Calculated properties

According to PET-OMat-S (machine-learned potential), ordered PtAl0.25Ga0.75 in Im-3m (remark: doubtful: the cell and its end members may not have kept one structure) has a mixing enthalpy with respect to Pm-3m PtAl and Pm-3m PtGa of 10.14 meV per atom.